DFT results

r2SCAN run on Si: silicon with 1 N and 2 Si added, structure d5971b finished: energy relative to the starting structure = -0.31 eV